First-principles data

When V_O + 1H defect complex in low-density a-InGaZnO4, ρ = 4.75 g cm⁻³ (H sitting 1.80 Å from the In it is bonded to, first O neighbour of H at 2.86 Å, defect in the +1 charge state) is calculated with r2SCAN meta-GGA (remark: a learned potential made the glass; this method's wavenumbers just missed their lab check), the highest H vibrational frequency in the harmonic approximation is 1481 1/cm and the H Bader charge is -0.43 e.